Computed values

With DFT-HSE06, we obtain for Zn on the Ga site adjacent to Mn on the Ga site in wurtzite GaN (charge -1, spin 2, about Cs symmetry, nucleus: Ga with 4 N at 1.91 to 1.96 Å, 3.17 Å from the atom with the most spin, mean of 2 alike) (remark: the isotropic part lacks core polarization) an isotropic ⁶⁹Ga hyperfine coupling a of 25.3 MHz and an axial ⁶⁹Ga hyperfine coupling b (A∥ = a + 2b) of 1.55 MHz. With DD-PBE0 on HSE06 geometries, we obtain for Zn on the Ga site adjacent to Fe on the Ga site in beta-Ga₂O₃ (charge -1, spin 5/2, on the Ga site with 4 O at a mean 1.84 Å and the Ga site with 6 O at a mean 2.00 Å, about C1 symmetry, nucleus: Ga with 6 O at 1.89 to 2.09 Å, 3.02 Å from the atom with the most spin) (remark: the isotropic part lacks core polarization) an isotropic ⁶⁹Ga hyperfine coupling a of 7.38 MHz and an axial ⁶⁹Ga hyperfine coupling b (A∥ = a + 2b) of 0.85 MHz. With DD-PBE0 on HSE06 geometries, we obtain for interstitial H adjacent to Si on the Ga site in cubic GaAs (charge +1, spin 1/2, about C3v symmetry, nucleus: Ga with 4 As at 2.44 to 2.46 Å, 6.8 Å from the atom with the most spin, mean of 3 alike) (remark: this charge is never the stable one; the isotropic part lacks core polarization) an isotropic ⁶⁹Ga hyperfine coupling a of 28.8 MHz and an axial ⁶⁹Ga hyperfine coupling b (A∥ = a + 2b) of 1.66 MHz.